DFT results

HSE06 + SOC run on Ga0.25Al0.75N/Ga0.0625Al0.9375N interface (substrate: AlN(0001)) (remark: this method failed a lab check: barrier for holes) finished: hole barrier from the first layer into the second = 0.103 eV
HSE06 + SOC run on Ga0.75Al0.25N/Al0.875In0.125N interface (substrate: ZnO(0001)) (remark: this method failed a lab check: barrier for holes) finished: hole barrier from the first layer into the second = 0.310 eV
HSE06 + SOC run on ZnO/Zn0.8125Mg0.1875O interface (substrate: GaN(0001)) (remark: this method failed a lab check: barrier for holes) finished: hole barrier from the first layer into the second = 0.137 eV
HSE06 + SOC run on GaP0.5625As0.4375/Ge0.96875Si0.03125 interface (substrate: GaAs0.3125P0.6875(110)) finished: hole barrier from the first layer into the second = -0.968 eV, computed first layer's gap = 1.972 eV, computed second layer's gap = 0.525 eV
a dielectric-dependent hybrid + SOC run on β-AlGaO3/β-AlIn0.25Ga0.75O3 on β-AlGaO3(001) (remark: this method failed a lab check: barrier for holes) finished: hole barrier from the first layer into the second = -0.016 eV
HSE06 + SOC run on GaN/In0.0625Al0.25Ga0.6875N interface (substrate: GaN(0001)) (remark: this method failed a lab check: barrier for holes) finished: hole barrier from the first layer into the second = 0.141 eV
HSE06 + SOC run on GaAs/Si0.03125Ge0.84375Sn0.125 on Ge(110) finished: hole barrier from the first layer into the second = -0.831 eV, computed first layer's gap = 1.306 eV, computed second layer's gap = 0.308 eV
a dielectric-dependent hybrid + SOC run on PbTiO3/LaGaO3 interface (substrate: PbTiO3(001)) finished: hole barrier from the first layer into the second = 1.176 eV, computed first layer's gap = 2.467 eV, computed second layer's gap = 5.665 eV